DFT results

We ran GFN1-xTB (tight binding) on SnSi6C (Pm) and found that its volume is 19.5 Å³/atom.
We ran PET-OMAD-S (machine-learned potential) on GeSi9 (Imm2) and found that its volume is 20.3 Å³/atom.
When Cd2STe (P3m1) is calculated with DFT-HSE06, the volume is 30.2 Å³/atom.
We ran HISS on MgCdZn$_2$Se$_2$S$_2$ (C2) and found that its volume is 23.2 Å³/atom.
We ran r²SCAN-L on intermetallic Rh$_5$Ni (P4/mmm) (-1% uniaxial strain along [001]) and found that its volume is 13.5 Å³/atom.
We ran PET-OMat-S (machine-learned potential) on intermetallic Zr$_2$AuCu (I4/mmm) (remark: doubtful: it relaxed to a cell whose proportions differ from the given one's by over 8%) and found that its volume is 18.7 Å³/atom.
We ran DFT-PBEsol on Mg$_3$Zn$_3$S$_2$Se$_4$ (Cm) and found that its volume is 23.1 Å³/atom.
We ran DFT-PBEsol on the lithium thallium aluminum selenide Li$_2$TlAlSe$_4$ (I$\bar{4}$) and found that its volume is 24.8 Å³/atom.